Compound; Symmetry; Method; Bulk modulus [GPa]
AgInSnSe4; I-4, no. 82; r2SCAN+rVV10; 30
Mn5Al; Cmmm, no. 65; r2SCAN meta-GGA; 74
Hf6PtAl2; P-62m, no. 189; r2SCAN meta-GGA; 130
HoTaC2; R-3m, no. 166; DFT (PBEsol); 231
Sc6MgNi2; Immm, no. 71; r2SCAN meta-GGA; 68
OsAs4; C2221, no. 20; r2SCAN meta-GGA; 129
CrFeP; Pnma, no. 62; r2SCAN meta-GGA; 183
Ac2SnTe; I41/amd, no. 141; r2SCAN+rVV10; 48
Ni7GaAs2; I4/mmm, no. 139; r2SCAN meta-GGA; 181
Y4Ir7Ge6; Im-3m, no. 229; r2SCAN meta-GGA; 171
Sc5As4Te; Immm, no. 71; r2SCAN meta-GGA; 86
Zn3Al2S6; R3, no. 146; r2SCAN+rVV10; 56
TiGeO3; R-3; r2SCAN+U+rVV10; 49
Sr4SbAsO; I4mm, no. 107; r2SCAN meta-GGA; 45
antiperovskite Mg3SbN; -; r2SCAN meta-GGA; 86
Na2MgSiO4; Pc, no. 7; r2SCAN meta-GGA; 80
Sc3ZrO; R3m; r2SCAN meta-GGA; 89
NaMg2F5; Cmcm, no. 63; r2SCAN meta-GGA; 71
ErZrMn4Si4; P4/mmm, no. 123; r2SCAN meta-GGA; 149
LaRhSe3; Pnma; r2SCAN+rVV10; 90
Sr4LaTe5; I4/m, no. 87; r2SCAN+rVV10; 41
CaHf4Se8; R-3m, no. 166; r2SCAN meta-GGA; 41
KNi2In9; P6/mmm, no. 191; r2SCAN meta-GGA; 51
Ba2Pd7; R-3m, no. 166; r2SCAN meta-GGA; 98